| Crystal | Case | Method | Remark | Isotropic hyperfine coupling constant of ¹⁷⁷Hf [MHz] | Axial part (A∥ − A_iso)/2 of the ¹⁷⁷Hf hyperfine tensor [MHz] |
|---|---|---|---|---|---|
| monoclinic HfO₂ | complex formed by F in an interstitial position and a substitutional S impurity at the O site (Fᵢ–S_O), charge 0, spin 1/2, on the O site with 3 Hf at a mean 2.08 Å, about C1 symmetry, nucleus: Hf with 7 O at 2.04 to 2.24 Å, 4.08 Å from the atom with the most spin | r²SCAN on HSE06 geometries | this charge is never the stable one; the isotropic part lacks core polarization | 12.1 | 2.08 |